DFT results

Task: estimate the transition-state theory on HSE06-D3(BJ)//r2SCAN+rVV10 result for the reaction [C4H10O3Si]H* + HfCp(NMe2)3 → [C4H10O3Si]Hf(C5H5)(NMe2)2* + HNMe2 (HfCp(NMe2)3 = (cyclopentadienyl)tris(dimethylamido)hafnium) at a full inhibitor layer of butyltrihydroxysilane (bound by Si(nBu)(OH)3 + OH* → SiC4H11O3* + H2O; 4.2 per nm²), less one molecule per cell, on amorphous HfO2 with 6.7 OH per nm² (1.19 nm² cell, gas at 10 Pa) (remark: not checked against measurements; an unconfirmed saddle; one patch of a glass that a learned potential made; the reference layer relaxed to a lower form; the separated products may be too high; with estimated vibrations).
Answer: log10 of the net turnover frequency in s⁻¹ at 150 °C, neglecting competing reactions 3.6, log10 of the net turnover frequency in s⁻¹ at 250 °C, neglecting competing reactions 2.1 and log10 of the net turnover frequency in s⁻¹ at 350 °C, neglecting competing reactions 1.1

Q: What does r2SCAN-D4//PBE0-D3(BJ) give for the gas-phase reaction SiCl2(CH3)2 → SiCl2(CH2)(CH3) + H (remark: not checked against measurements)?
A: The reaction enthalpy at 298 K is 409.4 kJ mol⁻¹.

Task: estimate the PBEsol at r2SCAN's lattice result for C_Si-Hf_Si in β-Si3N4 (charge 0, C1 but nearly Cs symmetry, local vibrational mode: the 2nd highest of 2) (remark: may lie within the host's longitudinal optical band).
Answer: harmonic frequency 1197 cm^-1

Q: What does r2SCAN+rVV10 give for a coherently strained Zr film on bare ZrN(100)?
A: The lattice mismatch strain of the film against fcc (100) at the same volume per atom (positive if the film is stretched) is 1.0 %.